First-principles data

[DFT-PBEsol] ScYAl2N4 in P2/m: shortest N–neighbor distance in the first coordination shell = 2.087 Å, longest N–neighbour distance in the first coordination sphere = 2.298 Å
[DFT-PBE] HfZr2Ti3N6 in P3m1, ε_biax = -0.5% in the (11-20) plane: volume = 10.7 Å3/atom